Q: What does r2SCAN ΔSCF on r2SCAN+rVV10 geometries give for a Cl atom (bonded to Si, and to Zr of the surface; one of 3 alike) of intact adsorbed Si2Cl6 on pristine monoclinic ZrO2(-111) (θ = 0.75 nm⁻²) (remark: not checked against measurements; at best metastable, as a reacted form is lower)?
A: The Cl 2p3/2 binding energy shift relative to Cl bonded to Si in gas-phase Si2Cl6 is -1.83 eV, the initial-state term of ΔEB(Cl 2p3/2) relative to Cl attached to Si in Si2Cl6 gas is -0.46 eV and the electronic relaxation part of the chlorine 2p3/2 XPS shift, referenced to Cl attached to Si in Si2Cl6 vapour is -1.37 eV.

Q: What does HSE06 give for Al-site As (AsAl) in α-Al2O3 (spin state with total moment 1 μB for defect charge -1 and 0 μB for defect charge -2)?
A: The mass-weighted structural difference ΔQ = (Σ mi ΔR_i²)^½ between charge states -1 and -2 is 2.87 amu^½ Å and the largest single-atom relaxation between charge states -1 and -2 is 0.34 Å.

Q: What does PBEsol ΔSCF on r2SCAN+rVV10 geometries give for a C atom (in C6H17HfN2O; bonded to 3 H and N; one of 2 alike) of the adsorbed product of the step O-Hf(NEtMe)3* + H2O → O-Hf(NEtMe)2(OH)* + HNEtMe (earlier: Hf(NEtMe)4 binds at O-H and loses NEtMe as HNEtMe) on OH-terminated amorphous HfO2 (6.7 OH nm⁻²) (θ = 0.84 nm⁻²) (remark: not checked against measurements; one small patch, and a learned potential made the glass; the product may have lower forms)?
A: The C 1s core-level shift (CLS) vs. C bonded to 3 H and N in gas-phase TEMAH, averaged over 4 such atoms is -1.16 eV.

Task: estimate the rev-vdW-DF2 result for SiH3CH3* dissociation to CH3* and SiH3* on the Si-terminated Mo3Si(110) surface at a precoverage of 7.4 Br nm⁻² (in-plane cell area 1.35 nm²) (remark: this method missed its lab check on clean surfaces' barriers; it binds differently on the clean surface).
Answer: TS energy shift, covered minus clean surface, gas-referenced 1.57 eV

Task: estimate the r²SCAN result for polar orthorhombic (Pca21) ZrO2 with Ca on 6.25% of the cation sites and compensating vacancies on 3.12% of the O sites ((001) film at 0% biaxial strain, one quasi-random Zr30Ca2O62 cell, single domain, axis 1 the long one and 3 along the polarization as counted from fluorite) (remark: not checked against measurements; the polar phase is strongly distorted).
Answer: C11 321 GPa, C22 401 GPa, C33 397 GPa, C23 132 GPa, C13 105 GPa and C12 126 GPa

Task: estimate the r2SCAN+rVV10 result for the band of the Si-O stretch of O bonded to Hf and Si (mixed with the motion of the slab's own bonds; one mode per cell) at the reacting site after the step O-H* + HfCl4 → O-HfCl3* + HCl on a-SiO2 (4.1 OH/nm²) (in-plane cell area of 1.5 nm²) (remark: one small patch, and a learned potential made the glass; the product may have lower forms).
Answer: average length of the stretching bonds 1.589 Å, Cartesian force constant of the bonded pair projected onto the bond axis 29.4 eV/Å² and contribution of the assigned motion to the band 59 %

Q: What does r²SCAN give for an ordered alloy formed by replacing 1 out of every 16 Mo atoms with Hf in Mo [Im-3m] (neutral Mo15Hf supercell, space group Pm-3m, uniaxial tension along [100], transverse stresses relaxed)?
A: The bond length d of the most stretched Mo–Mo pair at a tensile strain of 0% is 3.209 Å, the bond length d of the most stretched Mo–Mo pair at a tensile strain of 1% is 3.244 Å, the bond length d of the most stretched Mo–Mo pair at a tensile strain of 2.5% is 3.297 Å, the bond length d of the most stretched Mo–Mo pair at a tensile strain of 5% is 3.387 Å, the bond length d of the most stretched Mo–Mo pair at a tensile strain of 7.5% is 3.479 Å and the bond length d of the most stretched Mo–Mo pair at a tensile strain of 10% is 3.574 Å.

Task: estimate the HSE06 result for the W–Ga complex (WHf–GaHf) in ordered Hf0.5Zr0.5O2 [Pc] (polar orthorhombic phase, Hf and Zr in alternate (001) planes, charge -1, spin 1, about C1 symmetry, nucleus: O with 1 W at 1.99 Å and 2 Zr at 2.03 to 2.14 Å, 1.99 Å from the atom with the most spin).
Answer: isotropic hyperfine interaction with the oxygen-17 nucleus 1.44 MHz, electron–nuclear dipolar coupling constant T for ¹⁷O (A∥ = A_iso + 2T) 2.75 MHz, ¹⁷O quadrupole coupling constant -2.48 MHz, quadrupole asymmetry parameter 0.39, spin-up minus spin-down electron count in the atom's Voronoi cell 0.069 electrons and site-projected net spin of p character (PAW sphere) 0.018 electrons

Task: estimate the r²SCAN result for an O atom (bonded to 1 In and 2 Ga; 3.34 Å from the defect) at interstitial H (charge -1; as a hydroxyl; nearest metals Ga at 2.4 Å, In at 2.5 Å, In at 2.6 Å, Ga at 3.1 Å and In at 3.2 Å) in amorphous ternary oxide containing indium and gallium in a mole ratio of 1 to 1 (remark: not checked against measurements; a learned potential made the glass; metals trap two of the electrons, and in HSE06 such forms are almost never as stable as charge +1; includes a lasting rearrangement of the glass; without the cell's charged background, about 0.2 eV higher per unit of positive charge; with the core hole its sign may differ).
Answer: initial-state chemical shift of the O 1s binding energy from its mean in the defect-free film -0.29 eV and initial-state O 1s core-level shift (CLS) from the same atom's binding energy in the pristine structure -0.49 eV

Task: estimate the r²SCAN result for an O atom (bonded to 1 Ga and 2 Zn; 2.93 Å from the defect) at an O vacancy with one H 3.1 Å away (charge -1; as H on metal; the missing O was bonded to 2 Ga and 1 Zn; the metals nearest to the vacant site are In at 1.8 Å, Zn at 2.1 Å, Ga at 2.7 Å, In at 3.0 Å and Ga at 3.1 Å) in a-In–Ga–Zn–O with cation ratio In:Ga:Zn = 1:1:2 (remark: not checked against measurements; a learned potential made the glass; it may ionize in a larger cell; metals trap two of the electrons, and in HSE06 such forms are almost never as stable as charge +1; without the cell's charged background, about 0.2 eV higher per unit of positive charge; with the core hole its sign may differ).
Answer: initial-state chemical shift of the O 1s binding energy from its mean in the defect-free film -0.34 eV and initial-state O 1s core-level shift (CLS) from the same atom's binding energy in the pristine structure 0.17 eV

Q: What does LAK on r2SCAN geometries give for a Ga atom (bonded to 4 O; 1.79 Å from the defect) at an O vacancy (charge +2; the missing O was bonded to 1 In and 3 Ga; nearest metals Ga at 1.8 Å, Ga at 2.3 Å, In at 2.8 Å, Ga at 3.2 Å and Ga at 3.5 Å) in amorphous In-Ga oxide (In:Ga = 1:2) (remark: such values missed their lab check; a learned potential made the glass)?
A: The ⁷¹Ga C_Q is 17.1 MHz.

Task: estimate the rev-vdW-DF2 result for the band of the In-O stretch of OH bonded to Ga and In (mixed with the bend of OH bonded to Ga and In; one mode per cell) at the reacting site before the step O-H* + O-AlCl2* → (O)2AlCl* + HCl (earlier: AlCl3 monomer binds at O-H and loses Cl as HCl) on a-InGaZnO4 (6.9 OH/nm²) (in-plane cell area of 1.2 nm²) (remark: not checked against measurements; one small patch, and a learned potential made the glass; other bonds also changed, which the equation doesn't show; less sure, as it couples to atoms that were held).
Answer: IR intensity per cell with the field normal to the surface 0.7 km/mol

Task: estimate the rev-vdW-DF2 result for the elementary step Rh(CH2CHCH2)(CO)2* → Rh(CO)2* + CH2CHCH2* over the Al/Rh termination of RhAl(110) after deposition of 15.8 Al atoms per nm² (in-plane cell area 1.01 nm²) (remark: the surface itself rearranges; DFT didn't follow the whole path; the saddle is mainly another motion than the bond's breaking).
Answer: Rh-C bond length in the transition state (breaking bond) 2.49 Å, abs(ν_imag) at the TS, rigid slab 127 cm-1 and E_ZPE(TS) − E_ZPE(IS) -0.03 eV

Task: estimate the harmonic transition-state theory on RPBE//rev-vdW-DF2 result for the Al(CH3)3 + NiCl2 → Al(CH3)3Cl + NiCl reaction with all species adsorbed on Al-terminated NiAl(100) (remark: only an estimate, as no saddle converged; further bonds break past the saddle).
Answer: log10 of the forward reaction rate per site in s⁻¹ at unit coverages and 200 °C 9.7, log10 of the forward reaction rate per site in s⁻¹ at unit coverages and 300 °C 10.3 and log10 of the forward reaction rate per site in s⁻¹ at unit coverages and 400 °C 10.7

Q: What does r²SCAN give for LiF [Fm-3m] (tensile loading in the [111] direction, uniaxial stress state) (remark: not checked against measurements; in r2SCAN an instability sets in before the peak)?
A: The engineering strain at the peak of the tensile stress–strain curve is 47.5 %.

Q: What does r2SCAN+rVV10 give for a shorted metal-ferroelectric-metal structure of Pca2_1 Hf0.5Zr0.5O2(001) with Mo(110) as top and bottom electrodes (8 cation planes thick, ordered alloy, bcc Mo strained to fit the film, abrupt single-domain model, polarization counted from cubic fluorite, with Sr in place of all the outermost cations and 1 O removed for each outermost cation at its top interface, polarized toward the top interface) (remark: not checked against measurements; the film became distorted at an interface)?
A: The out-of-plane zero-field polarization of the structure at the film center, relative to cubic fluorite is 64.5 μC/cm², the D-field in the middle of the film is 66.2 μC/cm², the εzz at the film center (relative to bulk at the same in-plane lattice) is -1.0 % and the average out-of-plane polar cation–anion displacement in the bulk is 0.29 Å.

Task: estimate the r2SCAN with half a core hole result for an O atom (neighbours In at 2.07 Å (which has 5 O), In at 2.07 Å (5 O), In at 2.09 Å (6 O)) in amorphous In-Ga oxide (In:Ga = 2:1) (defect-free, quenched sample 6, 1 eV broadening, energy scale calibrated to ZnO's measured peak) (remark: such values missed their lab check; a learned potential made the glass).
Answer: oxygen K-edge photoabsorption onset (defined by σ reaching 0.25 Mb) 531.38 eV, center of gravity of the O K-edge absorption from 528 to 548 eV 538.62 eV, X-ray absorption peak energy Ep (O K edge, 1st of 4 peaks) 533.2 eV, energy of the 2nd of 4 maxima in the oxygen K-edge X-ray absorption spectrum 538.1 eV, O K-edge XANES peak position (peak 3 of 4) 543.4 eV and X-ray absorption peak energy Ep (O K edge, 4th of 4 peaks) 546.6 eV

Q: What does rev-vdW-DF2 give for H in place of one Al atom 2.7 Å below the Al-terminated γ-TiAl(110) surface (indices of the four-atom cell, H sits at the side of the vacancy, whose formation is included) (remark: this method missed its lab check on pure metals)?
A: The substitutional formation energy of H on the Al site relative to ½ H2(g) and bulk Al is 2.06 eV and the seg. energy (ref. like site at depth 5.5 Å, negative favors this site) is 0.07 eV.

Q: What does r2SCAN+rVV10 give for the band of the Ru-C stretch of C bonded to O and Ru (one mode per cell) at the reacting site after the step Ni(CO)4 → Ni(CO)3* + CO* on uncovered (0001) face of ruthenium (in-plane cell area of 1.0 nm²) (remark: the product may have lower forms)?
A: The average length of the stretching bonds is 1.885 Å and the Cartesian force constant of the bonded pair projected onto the bond axis is 11.1 eV/Å².

Task: estimate the HSE06 ΔSCF on r2SCAN+rVV10 geometries result for a surface In atom (bonded to 5 O, and to O of the adsorbate; 1.0 Å below the adsorbate-free surface's top heavy atom; one of 2 alike) beside intact adsorbed acetylacetone (enol) on bare (111) surface of cubic bixbyite In2O3 (θ = 0.56 nm⁻²) (remark: at best metastable, as a reacted form is lower).
Answer: In 3d5/2 relative binding energy (substrate line set to zero) 0.08 eV

Q: What does RPBE on r2SCAN geometries give for Rh on N's site in TiAlN2 [I41/amd] (an ordered alloy) (remark: not checked against measurements)?
A: The heat of solution of rhodium (references: bulk Rh, N2) is 6.96 eV.

Task: estimate the HSE06 result for the In–F complex (InGa–FN) in wurtzite GaN (charge +1, spin 1/2, about Cs symmetry, nucleus: Ga with 4 N at 1.93 to 1.97 Å, 5.52 Å from the atom with the most spin, mean of 2 alike) (remark: this charge is never the stable one; the isotropic part lacks core polarization).
Answer: isotropic hyperfine parameter a(⁶⁹Ga) 20.8 MHz and ⁶⁹Ga anisotropic hyperfine parameter b (A∥ = a + 2b) 1.11 MHz

Task: estimate the RPBE + transition-state theory with a kT/h prefactor result for a Si dangling bond backed by two O and one Si near the SiO2/Si(001) interface (model 2) (0.9 Å into the amorphous SiO2 from interface 1, total charge 0, reaction: Si-F + H2O → Si-OH + HF) (remark: one path at one site in one model; not checked against measurements).
Answer: lg(kf/s⁻¹), ZPE-corrected, at 125 °C -6.2 and lg(kf/s⁻¹), ZPE-corrected, at 400 °C 1.9

Task: estimate the HSE06 result for Sb on Ga's site in CuAu-I ordered InGaAs2 [P-4m2] (an ordered alloy, in its lowest form at each charge) (remark: not checked against measurements).
Answer: CTL (+2/+1) referenced to the valence band edge, cell volume changed hydrostatically by -1.5% 0.527 eV, CTL (+2/+1) referenced to the valence band edge, cell volume changed hydrostatically by +1.5% 0.507 eV, Fermi level above EV at which the stable charge state changes between +2 and +1, with -2% biaxial strain in the (001) plane 0.480 eV, (+2/+1) charge transition level relative to the valence band maximum, -1% strain from uniaxial stress along [100] (tetragonal cell) 0.459 eV and (+2/+1) charge transition level relative to the valence band maximum, +1% strain from uniaxial stress along [100] (tetragonal cell) 0.473 eV